Simulation summary

Calculations on tetragonal In2Ga2BN5 (No. 119) with MACE-MPA-0 (machine-learned potential) (remark: without LO-TO splitting) yield a top optical phonon of 874 cm⁻¹.
Calculations on orthorhombic In3AlAs3P (No. 25) with DFT (PBEsol) yield a computed band gap of 0.3 eV.
With GFN1-xTB (tight binding), we obtain for hexagonal Ti6SeO5 (No. 189) (ε_biax = -2% in the (10-10) plane) (remark: without LO-TO splitting) a top optical phonon of 373 cm⁻¹.
With PET-MAD-S 1.6 (machine-learned potential), we obtain for TiZr2Ru (I4/mmm) a bulk modulus of 107 GPa.
Calculations on monoclinic Rh4As4SO3 (No. 8) with MACE-MPA-0 (machine-learned potential) (remark: without LO-TO splitting) yield a top optical phonon of 467 cm⁻¹.
With r2SCAN meta-GGA, we obtain for RbAlSbH (P3m1) a volume of 27 Å³ per atom.
Calculations on cubic double perovskite strontium aluminum niobate (ε_biax = +1% in the (110) plane) with r2SCAN meta-GGA yield a volume of 12 Å³ per atom.
Calculations on NbRh2Cu (P4/mmm) with DFT (PBEsol) yield a lowest optical phonon at the zone centre (negative if imaginary) of 139.3 cm⁻¹.
Calculations on Ba2SrZr3O9 (P3m1) (on the lattice of Ba2SrTi3O9) with DFT (PBEsol) yield a mean distance to the nearest neighbour of 2.136 Å and a mean distance from the Zr site to its 6 nearest neighbours of 1.978 Å.
With r2SCAN meta-GGA, we obtain for AlB2P2As (Imm2) (at 7.5 GPa) a volume of 14 Å³ per atom.
With DFT (PBEsol), we obtain for tetragonal Rb4SSe (No. 123) a volume of 40 Å³ per atom.
With HSE06 hybrid DFT, we obtain for cubic Fe4AlGe3 (No. 229) an energy of formation of 0.4 eV per atom.
Calculations on SiGe4C (Cm) with DFT (PBEsol) yield a Vickers hardness (empirical estimate) of 9.920 GPa, a longitudinal speed of sound in a polycrystal of 6.007 km/s, a transverse speed of sound in a polycrystal of 3.612 km/s and an elastic Debye temperature of 452.4 K.
Calculations on MgZr3Pt2AuAl2 (Amm2) with PET-OMat-S (machine-learned potential) (remark: without LO-TO splitting) yield a top optical phonon of 312 cm⁻¹.
Calculations on monoclinic Ti4NO (No. 10) with PBEsol+DMFT yield a largest lasting moment of a d shell in the paramagnet of 0.090 μB, a largest instantaneous moment of a d shell of 1.571 μB and a mass enhancement of the quasiparticles of 1.188.
With PET-OMat-S (machine-learned potential), we obtain for rhombohedral AlB4P5 (No. 160) an energy of formation of -0.3 eV per atom.
Calculations on monoclinic CaSnP2O8 (No. 12) with r2SCAN meta-GGA yield a mean electron mass of 0.66 electron masses.
With HISS+SOC, we obtain for trigonal SrNiSeO6 (No. 149) a computed smallest direct gap of 4.079 eV, a shear modulus (Hill average) of 69.26 GPa, a Young's modulus (Hill average) of 177.3 GPa, an elastic constant C11 of 300.4 GPa, an elastic constant C12 of 111.3 GPa and an elastic constant C13 of 67.18 GPa.
With optB88-vdW, we obtain for SnS2 (R-3m) a volume of 23 Å³ per atom.
Calculations on orthorhombic Zr2TiPt3GeSi2 (No. 44) with r2SCAN meta-GGA yield a static permittivity of 20.
With MACE-MPA-0 (machine-learned potential), we obtain for ZrTiCo2Cu2In2 (P-4m2) (remark: without LO-TO splitting) a top optical phonon of 221 cm⁻¹.
With HSE06 hybrid DFT, we obtain for orthorhombic Y2PdSi (No. 38) a volume of 23 Å³ per atom.
Calculations on cubic Au3Cd (No. 221) with N12-SX yield a computed band gap of 0.0 eV.
Calculations on Zr2VFe3 (R-3m) (at 8 GPa) with r2SCAN meta-GGA (remark: doubtful) yield a lattice constant a of 5.002 Å, a lattice constant c of 12.03 Å, a density of 7.663 g/cm³, a mean distance to the nearest neighbour of 2.613 Å, a shortest distance from Fe to its first shell of neighbours of 2.471 Å and a longest distance from Fe to its first shell of neighbours of 2.915 Å.